Computed values

copper(II) tetracyanoborate, ultrathin sheet | DFT-r2SCAN | computed gap between filled and empty levels 1.625 eV
magnesium pyrovanadate (110) [#12], 10.1 Å film | HISS | ionization energy 9.36 eV
AuPd8Sn6 [#148] | r2SCAN+SOC | density of states within about 0.4 eV of the Fermi level 0.376 states/eV per atom
MgSSe3Zn3 (11-20) [#156], 7.9 Å film | DFT-HSE06 | mean distance to the nearest neighbour 2.386 Å | distance between the film's outermost nuclei 6.700 Å | shortest distance between two atoms 2.255 Å
CaCl3Cs2I [#71] | DFT-HSE06 | energy of formation -2.15 eV/atom
Ba2Ga4Pt5 [#69], neutral missing platinum atom (site 2 of 3), 33-atom cell, from the pure elements | SOGGA (remark: doubtful: it includes the strain energy of another functional's geometry) | defect formation energy 1.75 eV
rhombohedral Bi [R-3m], Rh substituting for Bi, 1 in 32 | HISS (remark: doubtful) | density of states within about 0.4 eV of the Fermi level 0.172 states/eV per atom
Cd5Se4Te2Zn [#8], neutral missing tellurium atom (next to 2 Cd and 2 Zn), 36-atom cell, from the pure elements | DFT-r2SCAN | defect formation energy 2.74 eV
Rb2ReI6 [Fm-3m] | SevenNet-l3i5+D3(BJ) (machine-learned potential) (remark: not the ground state) | shear modulus (Hill average) 5.31 GPa | Young's modulus (Hill average) 14.12 GPa | elastic constant C11 17.94 GPa | elastic constant C12 11.86 GPa | elastic constant C44 7.71 GPa | Poisson's ratio (Hill average) 0.331
In3GaAs4 [P3m1], (11-20) surface, 8.4 Å film | HISS+SOC | ionization energy 5.64 eV
Fe2Co3Pt4 [C2/m], (001) surface, 22.5 Å film | DFT (LDA) (remark: doubtful: it includes the strain energy of another functional's geometry) | surface energy 3.20 J/m2
In2SeTe [#10] | r2SCAN+D3(BJ) | hole mass (harmonic mean over directions) 0.192 m_e | shear modulus (Hill average) 12.72 GPa | Young's modulus (Hill average) 32.31 GPa | energy of mixing from InTe and InSe in the R-3m structure 9.59 meV/atom | Poisson's ratio (Hill average) 0.270
BGaP2 (11-20) [#156], 7.0 Å film | DFT-HSE06 | mean distance to the nearest neighbour 2.061 Å | distance between the film's outermost nuclei 6.403 Å | shortest distance between two atoms 1.855 Å
wulfenite (PbMoO4) [I41/a] | AM05 (remark: doubtful: it includes the strain energy of another functional's geometry) | energy of formation -1.79 eV/atom; vs expt.: formation enthalpy = -1051.9 kJ/mol (wulfenite, 298.15 K)
CCr2Hf4N5 [#164] | DFT-PBEsol | density of states within about 0.4 eV of the Fermi level 0.322 states/eV per atom | spin polarisation near the Fermi level 2.54 % | largest spin moment on one atom 2.071 μB
Ca5Mg4Y [P4/mmm], (101) surface, 11.4 Å film | DFT-HSE06 | density of states within about 0.2 eV of the Fermi level 0.864 states/eV per atom
Bi2Sb2Te3 (11-20) [#166], 10.9 Å film | DFT (LDA) | work function 4.62 eV
LaCu4AsP2 [P4/nmm], neutral Cu interstitial, 32-atom cell, from the pure elements | PET-MAD-S 1.6 (machine-learned potential) | defect formation energy 0.75 eV
ZrCuSiAs-type LaZnAsO [P4/nmm], Cd substituting for Zn, 1 in 8 | PET-OMat-S (machine-learned potential) | substitution energy 0.41 eV
μ-Ni6Ta7 | DFT-PBEsol | bulk modulus 235 GPa
BaV2O6 [C2/m], (010) surface, 7.5 Å film | HISS | ionization energy 8.53 eV
Mo3W5 (110) [#123], 8.9 Å film | DFT-HSE06 | work function 4.87 eV
BrHIY [#187], hafnium incorporated on the yttrium sublattice (site 2 of 2), 1 in 8 | r2SCAN+rVV10 | computed widest gap near the Fermi level 3.048 eV | computed gap between filled and empty levels 0.000 eV
MnPt3 (0001) [#194], 4.5 Å film | PBEsol+DMFT | largest lasting moment of a d shell in the paramagnet 4.103 μB | largest instantaneous moment of a d shell 4.185 μB